{"compound": "β-PbO", "space_group": "Pbcm", "system": "2D sheet, 2-layer slab", "method": "HSE06+D3(BJ)", "ionization energy [eV]": 5.38}
{"compound": "PtSeTe", "space_group": "P3m1", "method": "LDA", "density of states within about 0.2 eV of the Fermi level [states/eV per atom]": 0.333, "mean Fermi velocity [10⁵ m/s]": 5.396}
{"compound": "InGaNAs", "space_group": "R3m", "method": "PBEsol", "remark": "doubtful", "density of states within about 0.4 eV of the Fermi level [states/eV per atom]": 0.086}
{"compound": "AuCu3OS (11-20) surface", "space_group": "R3m", "system": "thickness t = 6.6 Å", "method": "optB88-vdW", "remark": "doubtful: it includes the strain energy of another functional's geometry", "surface energy [J/m2]": 0.61}
{"compound": "TiNiAl4", "space_group": "Amm2", "method": "PBEsol", "volume [Å³/atom]": 14.4}
{"compound": "NbSnS4", "space_group": "P2/m", "system": "neutral Sn vacancy, 24-atom host supercell", "method": "PBE+D3(BJ)", "density of states within about 0.4 eV of the Fermi level [states/eV per atom]": 0.169}
{"compound": "BiSb3Se3Te3", "space_group": "Cm", "system": "As substituting for Se (site 2 of 3), 1 in 9", "method": "PBE+D3", "theoretical widest gap near the Fermi level [eV]": 0.309, "theoretical gap between filled and empty levels [eV]": 0.000}
{"compound": "Ga2GeTe (11-20) surface", "space_group": "R3m", "system": "thickness t = 8.3 Å", "method": "PBE", "electron affinity [eV]": 4.02}